Simulation summary

At the r2SCAN+rVV10 level, RbCdAuS2 in Pcca shows an average volume of rubidium atoms by Bader partitioning of 28.3 Å3, an average volume of cadmium atoms by Bader partitioning of 18.0 Å3, an average volume of gold atoms by Bader partitioning of 27.1 Å3 and an average volume of sulfur atoms by Bader partitioning of 29.8 Å3. According to r2SCAN meta-GGA, NaPbB5O9 in P21/c has an O 2p PDOS per atom integrated over occupied states of 4.9 and an occupied O 2p band center relative to the valence band maximum of -3.14 eV. According to r2SCAN+rVV10 shifted to the HSE06 gap, trigonal ordered Cs0.5Rb1.5KBi in P3m1, No. 156 has a RI at 589 nm (polarization ⊥ c) of 2.19 and a refractive index for 589 nm light polarised parallel to the c-axis of 2.38. At the r2SCAN meta-GGA level, NaCuCrS3 in P21/m shows a (ρλ)_max (worst transport axis) of 530 ×10⁻¹⁶ Ω m² and a spin polarization of the current of 14 %. At the r2SCAN + spin-orbit coupling level, Li3NbO4 in I-43m shows a hole-band spin splitting of 1 meV and a spin-orbit-induced spin splitting in the conduction band of 0.00 meV. According to r2SCAN meta-GGA, Au5In2Al in Cm has a ratio of absorption cross-section to particle volume for a small sphere suspended in water at wavelengths of 400 to 700 nm of 15 μm²/μm³ and a ratio of absorption cross-section to particle volume for a small sphere suspended in water at wavelengths of 700 to 1350 nm of 2.7 μm²/μm³. According to r2SCAN meta-GGA, monoclinic Yb8Cl17 in C2/c, No. 15 has an Yb 5d PDOS per atom integrated over occupied states of 0.9, an ytterbium 5d band centre (filled states only, Fermi level at zero) of -5.95 eV, an Yb 4f PDOS per atom integrated over occupied states of 13.8, an ytterbium 4f band centre (filled states only, Fermi level at zero) of -0.28 eV, a Cl 3p PDOS per atom integrated over occupied states of 5.4 and a chlorine 3p band centre (filled states only, Fermi level at zero) of -5.53 eV. According to r2SCAN+U, trigonal NaAlVCl6 in P-31c, No. 163 has an effective mass of electrons of 21.00 m_e.